Calculated properties

crystal & symmetry & case & method & remark & result \\
\hline
interstitial O near the a-HfO2/a-In3GaZn2O8 interface & - & a-In3GaZn2O8, 4.3 Å from interface 2, neighbours 1 In + 2 O at q = +2, 3 In + 1 Zn at q = -2 & HISS & one site in one model; includes a wider rearrangement of the stack; not converged with the cell's size; the same calculation in HSE06 missed its lab check & transition level above valence band of amorphous In3GaZn2O8 (0/-2) 1.79 eV \\
CH3CH(CH3)OH* dissociation to CH3CH(CH3)O* and H* on the Ru(0001) surface at a Cp precoverage of 1.9 nm⁻² & - & 1.59 nm² surface supercell & harmonic transition-state theory on optB88-vdW//rev-vdW-DF2 & the same calculation in rev-vdW-DF2 missed its lab check on clean surfaces' barriers; may be too fast, as any rise to the separated fragments isn't counted & log10 of the forward rate constant in s⁻¹ (200 °C) 8.9; log10 of the forward rate constant in s⁻¹ (300 °C) 9.6; log10 of the forward rate constant in s⁻¹ (400 °C) 10.1 \\
pristine Cu(111) slab & - & band of the symmetric Mo-Cl stretch of Cl bonded to Cu and Mo (one mode per cell) at the reacting site after the step MoO2Cl2 → MoOCl2* + O*, 0.9 nm² supercell & r²SCAN+rVV10 & not checked against measurements; the product may have lower forms & infrared intensity (per cell, field normal to the surface) 5.8 km/mol \\
silanol-terminated SiO2 (α-cristobalite, (101) face) with 4.9 single ≡Si–OH sites per nm² & - & C atom (in a molecule with no bond to the surface; bonded to 3 H and Si; one of 3 alike) of intact adsorbed SiMe3(NEt2), surface coverage 0.61 nm⁻² & PBEsol ΔSCF on r²SCAN+rVV10 geometries & not checked against measurements & core-level C 1s binding-energy shift (relative to C bonded to 3 H and Si in gaseous SiMe3(NEt2)) -0.15 eV \\
pristine (110) facet of Ta & - & ordered monolayer of the thiol C18H38S (R-SH → RS* + ½ H2, R = octadecyl), grafting density 3.72 molecules/nm², 2 per simulation cell & optB88-vdW on rev-vdW-DF2 geometries & this kind of calculation missed its lab check; such changes were mostly too negative; noisy by about 0.05 eV & change in work function on coating -2.11 eV \\
alpha-antimony telluride & - & Pb on the Sb site (PbSb), optimal growth conditions for doping, Pb at -0.97 eV and Sb at -0.33 eV on a chemical-potential scale where the pure elements are 0 & r²SCAN+rVV10 with HSE06 band edges + a hydrogenic model with r²SCAN's band mass & an unsure finite-size correction; not checked against measurements & formation energy with Fermi level at valence band top (charge 0) 0.11 eV \\
2H-WSe2 (P63/mmc) with Cl on 1.56% of the Se sites (5.0×10²⁰ cm⁻³) & - & bulk layered crystal, periodic array of neutral dopants, at the undoped r2SCAN+rVV10 lattice, no spin-orbit coupling & TASK on r²SCAN+rVV10 geometries & not checked against measurements; its carriers are neither clearly free nor bound & magnetic moment per dopant 0.70 μB; magnetic moment on Cl 0.02 μB; magnetic moment on Cl's neighbors 0.51 μB \\
Ta4N5 & I4/m & Bi solute, chemical potentials bounded by the elemental phases or spontaneous vacancy formation, competing compounds not considered & optB86b-vdW on r²SCAN geometries & not checked against measurements; this route is in doubt & equilibrium activation energy of diffusion as an interstitial, from its most stable site (Ta-rich) 5.75 eV; equilibrium activation energy of diffusion as an interstitial, from its most stable site (N-rich) 7.15 eV \\
β-Si3N4(0001) with 6.0 NH2 and 6.0 NH per nm² & - & reaction N-SiH2(NEt2)* + NH2 → N-SiH2(NEtCHMe)* + NH3 (hydrogen abstraction by a radical; following N-H* + SiH2(NEt2)2 → N-SiH2(NEt2)* + HNEt2; the grafted Si is bonded to one NH of the surface), 1.50 nm² cell & HSE06-D3(BJ)//r²SCAN+rVV10 & not checked against measurements & activation barrier (from the adsorbed state) 0.05 eV; transition-state energy (relative to the separated reactants) -0.02 eV; reverse barrier (from the adsorbed products) 0.95 eV; overall barrier (largest rise from any state to a later one, desorption included) 0.16 eV \\
beta-Ga2O3 & C2/m & Se on O's site, on the O site with 3 Ga neighbours at a mean 1.91 Å, net spin 1 μB at charge +1 and 0 μB at charge 0 & DFT (r2SCAN) & one charge is never the lowest (negative U); such values missed their lab check & emission width at 0 K (electron capture at charge +1) 0.47 eV \\
SrTiO3 in the cubic Pm-3m structure with 12.5% of the Ti atoms replaced by W (2.1×10²¹ cm⁻³) & - & periodically repeated neutral dopants, lattice constants fixed at the undoped r2SCAN values, no SOC & LAK on r²SCAN geometries & not checked against measurements & Fermi level above the conduction band edge (undoped host with as many electrons in rigid bands) 0.335 eV; density of states at the Fermi level (undoped host with as many electrons in rigid bands) 1.8e+22 per eV per cm³ \\
O-vacancy defect near the interface of an amorphous La2O3 film on amorphous SiO2 & - & a-La2O3, 2.9 Å from interface 2, 4-La-bonded site, E_F at a-La2O3 VBM, chemical potential from the O2 molecule & HISS & one site in one model; includes a wider rearrangement of the stack; not converged with the cell's size; a lower structure may be missing; not checked against measurements & formation energy (charge +2) -2.78 eV \\
loss of one H atom from adsorbed CHCHCHC to the Ir(100) surface, leaving CCHCHC* and H* & - & - & r²SCAN+rVV10//rev-vdW-DF2 & the same calculation in rev-vdW-DF2 missed its lab check & activation barrier from the adsorbed reactant 0.51 eV \\
gaseous Ru(CO)2(tBu-dad) & - & name: dicarbonyl(1,4-di-tert-butyl-1,4-diazabutadiene)ruthenium & binary-encounter-Bethe (BEB) theory on G0W0 levels//ωB97X-D3(BJ) & not checked against measurements; a ground state's spin is unsure & total electron-impact ionization cross section at 50 eV 42.8 Å²; total electron-impact ionization cross section at 70 eV 45.5 Å²; total electron-impact ionization cross section at 100 eV 44.5 Å²; total electron-impact ionization cross section at 200 eV 35.7 Å²; total electron-impact ionization cross section at 500 eV 21.2 Å²; total electron-impact ionization cross section at 1000 eV 12.9 Å² \\
clean (-111)-oriented monoclinic ZrO2 surface & - & Cl atom (in Cl2Si; bonded to Si; one of 2 alike) of the adsorbed product of the step SiCl3* → SiCl2* + Cl* (earlier: Si2Cl6 dissociates at its bond to SiCl3; SiCl3 = trichlorosilyl), surface coverage 0.75 nm⁻² & r²SCAN ΔSCF on r²SCAN+rVV10 geometries & its lab check passed, but had no case like this; the product may have lower forms & core-level Cl 2p3/2 binding energy (from the vacuum level of the adsorbate-free surface, calibrated to one measured line) 204.42 eV \\
reactant complex of the gas-phase protolysis Pt(CH3)2(cod) + H2O2 → Pt(CH3)(OOH)(cod) + CH4 & - & singlet; cod: 1,5-cyclooctadiene & PBE0-D3(BJ)//ωB97X-D3(BJ) & not checked against measurements & enthalpy at 298 K relative to the separated reactants -30.3 kJ/mol \\
the reactant complex of the gas-phase ligand exchange Ti(CH3)2Cp2 + AlH3 → TiH(CH3)2Cp + AlH2Cp & - & singlet & ωB97M-V//ωB97X-D3(BJ) & not checked against measurements & enthalpy at 298 K relative to the separated reactants -39.7 kJ/mol \\
In-Ga-O in the amorphous phase (In:Ga at. ratio 1:2) & - & O atom (bonded to 3 Ga; 2.51 Å from the defect) at an O vacancy with one H 3.6 Å away (charge -1; as H on metal; the missing O was bonded to 1 In and 2 Ga; the metals nearest to the vacant site are In at 1.5 Å, Ga at 1.7 Å, In at 2.5 Å, Ga at 3.0 Å and Ga at 3.3 Å) & HSE06 on r²SCAN geometries & such values missed their lab check; a learned potential made the glass; metals trap two of the electrons, and in HSE06 such forms are almost never as stable as charge +1 & quadrupole coupling C_Q of ¹⁷O 4.98 MHz \\
reaction Al(CH3)2Cl* → Al(CH3)2* + Cl* on Al-terminated θ-CuAl2(001) precovered with 2.2 hfac per nm² & - & 1.83 nm² cell, hfac: hexafluoroacetylacetonate & r²SCAN+rVV10//rev-vdW-DF2 & the same calculation in rev-vdW-DF2 missed its lab check on clean surfaces' barriers; the layer rearranges into a lower form than its reference; the layer has a lower arrangement that the search missed; the surface itself rearranges; counts from the reactant's rearranged layer; the top may be too high, as its layer is in a higher form than the reactant's; the search may have missed a lower arrangement of the layer & activation barrier from the adsorbed reactant 0.51 eV \\
F on O's site in amorphous Ga-Zn oxide (Ga:Zn = 2:1) & - & at an O site originally bonded to Ga at 1.85 Å, Ga at 2.03 Å, Zn at 2.12 Å, Zn at 2.15 Å & HSE06 (relaxed in HSE06) & a learned potential made the glass; not checked against measurements; one site in one model & Fermi level, counted upwards from the conduction band minimum, at which the ion takes two electrons and parts into a neutral O vacancy and a distant ion (charge +1) 0.34 eV \\
clean Si(111)-(2×2) adatom surface & - & band of the Si-H stretch of SiH bonded to two Cl and Si (one mode per cell) at the reacting site after the step SiH2Cl2(g) → SiHCl2* + H* (at an adatom and the nearest rest atom (bare Si and bare Si)), 1.5 nm² supercell & DFT (PBEsol) & not checked against measurements; the product may have lower forms; rough, from few k-points & infrared intensity (per cell, summed over both in-plane directions) 44 km/mol \\
unpassivated clean InSb(110) surface & - & reaction H2O(g) → OH* + H* (dissociative adsorption; OH goes to the In atom and H to the Sb atom) at two bonded surface atoms (bare In and bare Sb), surface cell area 1.80 nm² & r²SCAN+rVV10 & - & zero-point correction to the activation barrier (from the adsorbed state) -0.19 eV; zero-point correction to the transition-state energy (relative to the separated reactants) -0.11 eV; zero-point correction to the adsorption energy before reaction 0.08 eV; zero-point correction to the reaction energy (from the separated reactants to the product) -0.07 eV \\
amorphous In-Ga-Zn-O (In:Ga:Zn = 5:1:3) & - & O atom (neighbours Ga at 1.84 Å (which has 4 O), Zn at 1.94 Å (4 O), Zn at 2.20 Å (5 O), Zn at 2.40 Å (5 O); 3.26 Å from the defect) at an O vacancy (charge +2; the missing O was bonded to 2 In and 2 Zn; nearest metals Zn at 2.4 Å, In at 2.6 Å, Zn at 2.6 Å, In at 2.7 Å and In at 3.3 Å), broadening of 1 eV, energy axis shifted so the ZnO peak matches experiment & r²SCAN with a full core hole & such values missed their lab check; a learned potential made the glass; includes a lasting rearrangement of the glass & onset of the O K-edge absorption (where the cross-section reaches 0.25 Mb) 531.50 eV; centroid of the O K-edge absorption (over 528 to 548 eV) 538.29 eV; peak energy of the O K-edge absorption (1st of 2 peaks) 534.8 eV; peak energy of the O K-edge absorption (2nd of 2 peaks) 537.7 eV \\
WO3 in the amorphous state & - & reaction W-O + HCl → W-Cl + H-O of one molecule with one W-O bond, scission of one 1.76 Å bond chosen for its low-energy product, with 5 O around the attacked tungsten and 2 W subtending 126° at the leaving oxygen & PBE0-D3(BJ) on r²SCAN+rVV10 geometries & a learned potential made the glass; its cells are open ones, with large voids; the molecule splits at another bond first & calculated gap of the cell at Γ (in the product) 4.18 eV \\
O vacancy with added NH near the interface of amorphous Al2O3 on amorphous In3GaZn2O8 & - & in the amorphous In3GaZn2O8, 0.4 Å away from interface 1 & hybrid DFT (HSE06) & one site in one model; a metastable level; the glass itself may hold the carrier; the passivant doesn't stay bonded at the defect; includes a wider rearrangement of the stack; an unsure charge correction; its depth differs with its charge; this method missed its lab check & transition level above valence band of amorphous In3GaZn2O8 (+6/+5) 1.71 eV; transition level above valence band of amorphous In3GaZn2O8 (+5/+4) 1.28 eV \\
vapor-phase conversion of WO2Cl2 and GeH4 into WH(O)2Cl and GeH3Cl by exchange of ligands & - & - & PW6B95-D3(BJ)//ωB97X-D3(BJ) & not checked against measurements & reaction enthalpy at 298 K 63.6 kJ/mol \\
A-type lanthanum oxide & - & Ge–Ge defect pair (GeLa–GeLa), charge -2, on the O site with 4 La at 2.37 to 2.45 Å, atom: Ge with 3 O at 1.93 to 1.95 Å, part of the defect & DFT (r2SCAN) & - & Bader charge of Ge (ground state) 1.24 e \\
amorphous InGaZnO4 of low density (5.53 g/cm³) & - & hydroxyl's O at interstitial H (charge +1) & LAK with a full core hole on r²SCAN geometries & such values missed their lab check; a learned potential made the glass; some sites aren't minima in HSE06; some sites include a lasting rearrangement of the glass & centroid of the O K-edge absorption (over 528 to 548 eV, with 1 eV broadening, calibrated to ZnO's measured peak, highest of 37 sites) 539.78 eV; scatter (1σ) of the centroid of the O K-edge absorption (over 37 sites) 0.23 eV; centroid of the O K-edge absorption (over 528 to 548 eV, with 1 eV broadening, calibrated to ZnO's measured peak, mean over the 7 sites where it's bonded to 1 Ga and 2 Zn) 539.31 eV; centroid of the O K-edge absorption (over 528 to 548 eV, with 1 eV broadening, calibrated to ZnO's measured peak, mean over the 6 sites where it's bonded to 2 In) 539.18 eV; centroid of the O K-edge absorption (over 528 to 548 eV, with 1 eV broadening, calibrated to ZnO's measured peak, mean over the 5 sites where it's bonded to 2 In and 1 Zn) 539.28 eV; centroid of the O K-edge absorption (over 528 to 548 eV, with 1 eV broadening, calibrated to ZnO's measured peak, mean over the 3 sites where it's bonded to 3 In) 539.41 eV \\
Aurivillius-phase strontium bismuth tantalate & Cmc2_1 & C on the O site (CO), at the 8b Wyckoff position with 1 Ta nearest neighbours, average distance 1.89 Å & DD-RSH-CAM & a lower state may be missing & highest stable charge 6 e; lowest stable charge -2 e \\
bare, unpassivated (101) surface of the anatase polymorph of TiO2 & - & C atom (bonded to H and 2 C; one of 3 alike) of intact adsorbed pyridine, surface coverage 0.86 nm⁻² & PBEsol ΔSCF on r²SCAN+rVV10 geometries & - & core-level C 1s binding energy (from the vacuum level of the adsorbate-free surface, calibrated to one measured line) 290.91 eV \\
Fe5/MoS2 monolayer, freestanding, with 1 in 16 top S atoms vacant & - & no reaction with the surface & rev-vdW-DF2 & the same calculation in r2SCAN+rVV10 missed its lab check; the flat form isn't level & energy of the heaped or upright form less the flat-lying form -1.18 eV \\
six-coordinate site of α-AlF3(01-12) & - & reaction AlI* + F* + HI(g) → AlI2* + HF(g) at a top Al atom (originally bonded to 6 F), surface unit cell of 1.92 nm² & r²SCAN+rVV10 & not checked against measurements; a state may be metastable & reaction energy of the ligand's uptake 1.10 eV \\